{"formula": "Ta2Mn", "sg": "I4/mcm, #140", "xc": "HSE06 hybrid DFT", "single-crystal elastic constant C13 [GPa]": 75.29, "single-crystal elastic constant C33 [GPa]": 257.6, "single-crystal elastic constant C44 [GPa]": 80.70, "highest Γ-point phonon frequency of the simulation cell [cm^-1]": 334.2, "max. atomic spin moment ms [Bohr magnetons]": 3.104, "polycrystalline Poisson's ratio ν (Hill average)": 0.281}
{"formula": "Li3VS3Se", "sg": "R3m, #160", "xc": "HSE06 hybrid DFT", "highest Γ-point phonon frequency of the simulation cell [cm^-1]": 531.4}
{"formula": "Ta2WCo", "sg": "Fm-3m", "case": "on the lattice of Ta2WRu", "xc": "GGA-PBEsol", "N(E) within ~0.2 eV of EF [states/eV per atom]": 0.677, "Fermi velocity averaged over the Fermi surface [10⁵ m/s]": 3.545, "DOS spin polarization near EF [%]": 41.32, "max. atomic spin moment ms [Bohr magnetons]": 1.034}
{"formula": "BiTeF", "sg": "P63mc, #186", "case": "(0001) biaxial strain, ε∥ = +2%, ε⊥ = 0", "xc": "AM05", "E_strained − E_unstrained [meV atom⁻¹]": 6.307, "mean in-plane normal stress in the tension-positive convention [GPa]": 1.755}
{"formula": "Ba2N2Br", "sg": "C2/c", "xc": "PET-OMat-S (machine-learned potential)", "V/N [Å^3/atom]": 26.0}
{"formula": "Sn4SiGe3", "sg": "R3m, #160", "xc": "PET-OMat-S (machine-learned potential)", "formation energy [eV atom⁻¹]": 0.10}
{"formula": "ZrAuAl2", "sg": "P4/mmm, #123", "xc": "HSE06 hybrid DFT", "N(E) within ~0.2 eV of EF [states/eV per atom]": 0.322, "Fermi velocity averaged over the Fermi surface [10⁵ m/s]": 7.196, "G_Hill [GPa]": 68.55, "E_VRH [GPa]": 173.9, "single-crystal elastic constant C11 [GPa]": 204.3, "single-crystal elastic constant C12 [GPa]": 96.28}
{"formula": "CaPdN", "sg": "P4/mmm", "xc": "r2SCAN meta-GGA", "phonon contribution to the basal-plane electrical resistivity at room temperature [uOhm cm]": 54.18, "phonon-limited electrical resistivity ρc at room temperature [uOhm cm]": 2.429, "λ": 0.159, "electronic MFP λe (T = 300 K) [nm]": 16.90}
{"formula": "ScZrGa", "sg": "I4mm, #107", "xc": "GGA-PBEsol", "density [g/cc]": 5.734, "mean NN distance [Å]": 2.907, "lattice parameter a [Å]": 3.178, "c lattice constant [Å]": 11.81, "average nearest-neighbor distance at the 12-coordinate Ga site [Å]": 2.998}
{"formula": "LuKO2", "sg": "R-3m, #166", "xc": "HSE06 hybrid DFT", "V/N [Å^3/atom]": 18.0}
{"formula": "Cd3ZnS4", "sg": "P-4m2, #115", "xc": "GGA-PBEsol", "lowest zone-center optical phonon frequency (negative if imaginary) [cm^-1]": 44.10, "directionally averaged lattice thermal conductivity κL at room temperature [W/mK]": 9.678, "κph(300 K) perpendicular to the c axis [W/mK]": 10.03, "lattice thermal conductivity in the c direction at room temperature [W/mK]": 8.985, "orientation-averaged phonon thermal conductivity at room temperature for isotopically pure material [W/mK]": 10.08}
{"formula": "NaTl2NbSe4", "sg": "I-42m, #121", "xc": "rMGGAC", "remark": "doubtful", "effective mass of electrons [m0]": 0.91}